Calculated properties

Y2PdAg intermetallic [P4/mmm] by MACE-MPA-0 (machine-learned potential) → bulk modulus B0 71 GPa
RbLiTe [P4/nmm] by r²SCAN → volume 32.6 Å^3/atom